Q: What does r2SCAN+rVV10 with HSE06 band edges give for cubic Pd(111) on a rhombohedral NiCl2(0001) substrate (remark: this method failed a lab check: a barrier's change between two metals on one substrate)?
A: The Φ_Bn is 1.25 eV and the Φ_Bp is 2.98 eV.